crystal; space group; system; theory; remark; result
Pb2Ca2SbBiS; I4mm; -; B1WC; -; calculated band gap 1.16 eV
triclinic Sc-Hf-Al-Ga compound Sc₃Hf₉Al₂₂Ga₂; P1, no. 1; closely spaced dopants; r²SCAN; doubtful: the reference from which the result counts may be unsound; pair association energy (negative favors association) -0.030 eV
orthorhombic Nb-Ru-Pd compound Nb₅Ru₆Pd; Immm, no. 71; -; PET-OMat-S (machine-learned potential); -; lowest zone-center optical phonon frequency (negative if imaginary) 72.83 cm^-1
Ta13W3; Amm2; -; HSE03; -; electronic density of states near the Fermi level (within about 0.4 eV) 0.999 states/eV per atom